Calculated properties

crystal	space group	method	result
VTiNb2O8	Cm, #8	DFT (r2SCAN)	net magnetization 0.2 μB per atom
ZrTiI8	P2	hybrid DFT (HSE06)	calculated band-gap energy 1.9 eV